PBEsol predicts that monoclinic La3Y2LuSb3Bi3 (Cm) has a bulk modulus B_0 of 59 GPa. PBEsol predicts that monoclinic Sr2ZnAl6 (C2/m) has a bulk modulus B_0 of 55 GPa. PET-OMAD-S (machine-learned potential) gives trigonal CaMgPd2Al2 (P-3m1) a bulk modulus B_0 of 68 GPa. PBEsol gives tetragonal YTiWIr2 (I-4m2) a bulk modulus B_0 of 187 GPa. LDA predicts that tetragonal Pb3CGe2 (I-4m2) has a bulk modulus B_0 of 60 GPa. PBEsol predicts that tetragonal La2CdO2 (I4/mmm) has a bulk modulus B_0 of 56 GPa. PBEsol predicts that orthorhombic NiRhAl3 (Cmcm) has a bulk modulus B_0 of 163 GPa. PET-OMat-S (machine-learned potential) predicts that tetragonal Y3Fe2Cd (P4/mmm) has a bulk modulus B_0 of 47 GPa. PBEsol predicts that orthorhombic FeNiSi8 (Cmmm) has a bulk modulus B_0 of 147 GPa. MACE-MPA-0+D3(BJ) (machine-learned potential) gives monoclinic BeZn5SSe5 (Pm) a bulk modulus B_0 of 68 GPa. PBEsol predicts that cubic MoCd4 (Im-3m) has a bulk modulus B_0 of 53 GPa. rVV10 gives tetragonal LaGaO2S (P4mm) a bulk modulus B_0 of 92 GPa. PET-MAD-S 1.6 (machine-learned potential) gives trigonal Hg2Cd4SeTe5 (P3m1) a bulk modulus B_0 of 40 GPa. SevenNet-l3i5 (machine-learned potential) gives hexagonal TiZnGa (P-6m2) a bulk modulus B_0 of 119 GPa. PBEsol predicts that tetragonal Li2ScGaSe4 (I-4) has a bulk modulus B_0 of 35 GPa. HSE06 gives cubic Nb2MoAu (Fm-3m) a bulk modulus B_0 of 215 GPa. PBEsol predicts that Sc3AlIr4 (Im-3m) has a bulk modulus B_0 of 198 GPa. PET-OMAD-S (machine-learned potential) predicts that orthorhombic ZnSc2In (Cmcm) has a bulk modulus B_0 of 74 GPa. SG4 predicts that Zr3TiAg4In4 (P-43m) has a bulk modulus B_0 of 102 GPa. PBEsol gives tetragonal ordered Rb1.5K0.5O (P-4m2) a bulk modulus B_0 of 28 GPa. MACE-MPA-0 (machine-learned potential) predicts that tetragonal ordered Ta2Si0.25Ge0.75 (P422) has a bulk modulus B_0 of 243 GPa. PET-OMAD-S+D3(BJ) (machine-learned potential) predicts that hexagonal GaBNAs (P-6m2) has a bulk modulus B_0 of 81 GPa. PBEsol predicts that monoclinic BaGeAs2O8 (C2/m) has a bulk modulus B_0 of 65 GPa. HSE06 predicts that tetragonal Ta3MoW4 (P4/mmm) has a bulk modulus B_0 of 277 GPa. PET-OMAD-S (machine-learned potential) gives tetragonal InP (P4_2/mnm) a bulk modulus B_0 of 60 GPa. Measurements on InP (zincblende, F-43m) find a bulk modulus of 71.1 GPa (300 K, derived from measured elastic constants, ultrasonic wave velocity). PBEsol gives tetragonal SrScRu2Ge2 (P4mm) a bulk modulus B_0 of 65 GPa. MACE-MPA-0+D3(BJ) (machine-learned potential) predicts that Ca2C4N4SeS3 (P1) has a bulk modulus B_0 of 28 GPa. PBEsol gives CsRbLi2ZrSe4 (P2) a bulk modulus B_0 of 17 GPa. PET-MAD-S 1.6 (machine-learned potential) gives cubic IrRhZnSi (F-43m) a bulk modulus B_0 of 227 GPa. HISS gives monoclinic ordered Ga0.5Al0.5As0.5P0.25Sb0.25 (P2) a bulk modulus B_0 of 77 GPa. PBEsol gives Mg2SnSiO6 (R3) a bulk modulus B_0 of 168 GPa. SevenNet-l3i5 (machine-learned potential) gives rhombohedral Lu2OSeF2 (R-3m) a bulk modulus B_0 of 115 GPa.